Simulation summary

zirconium palladium silicide (Zr4PdSi) (space group #124), (112) slab / r²SCAN / vacuum work function: 3.70 eV
MgBeSi2P4 (space group #82) / r²SCAN, without spin-orbit coupling, averaged at 300 K, over all directions / average effective mass of holes: 0.65 m_0
Sc5As4S (space group #71) / r²SCAN / V/N: 20.0 Å^3/atom
barium scandium oxide (Ba2Sc2O5) (space group #46), ion: Cu, by: interstitial, directions: 1 / r²SCAN (on a learned potential's structures, which DFT didn't relax again where its forces were small, with any size correction from that potential's own relaxations) (remark: here with no correction for the supercell's size) / diffusion barrier of interstitial copper along the most favourable path: 0.923 eV
lanthanum gallium germanide (La2Ga2Ge) (space group #63) / r²SCAN / ρ_calc: 6.50 g cm⁻³ / signed distance to the hull of all other phases (positive above): 10 meV/atom / crystal binding energy relative to isolated atoms: 4.35 eV per atom / DOS at the Fermi level: 0.39 per eV per atom
Ca2RhSi2 (space group C2/m) / r²SCAN / ρ_calc: 3.87 g cm⁻³ / signed distance to the hull of all other phases (positive above): 49 meV/atom / crystal binding energy relative to isolated atoms: 4.55 eV per atom / DOS at the Fermi level: 0.38 per eV per atom
Rb-Ag-Pb compound Rb3AgPb4 (space group #59) / r²SCAN / magnetization M: 0.00 μB per atom
La36CrW5O72 (space group P-1) / r²SCAN / E_form: -3.46 eV per atom
Sr4AuCd3 (space group Pmm2), (001) surface / r²SCAN (remark: on the second side of (001), next to Cd and Sr) / dissociation barrier of adsorbed N2 (r2SCAN): 1.86 eV / r2SCAN E_act for surface dissociation of N2 (gas-phase initial state): 1.62 eV / DFT-r2SCAN energy of side-by-side N2 dissociation products: 0.70 eV / transition-state energy ETS for dissociative adsorption of N2 (r²SCAN): 1.619 eV
MgCr2O4 (space group Fd-3m) / r²SCAN / ρ_calc: 4.42 g cm⁻³ / signed distance to the hull of all other phases (positive above): -48 meV/atom / crystal binding energy relative to isolated atoms: 5.50 eV per atom [experimental value: density 4.43 g/cm³ (spinel, calculated X-ray density)]
luzonite-type InGa3As4 / QSGW / smallest direct gap from quasiparticle self-consistent GW: 1.27 eV [experimental value: In0.25Ga0.75As (alloy, F-43m): band gap 1.18 eV (film, strained on GaAs, optical measurement)]
barium calcium molybdenum oxide (Ba5CaMo4O18) (space group #5) / HSE06 / calculated energy band gap: 4.34 eV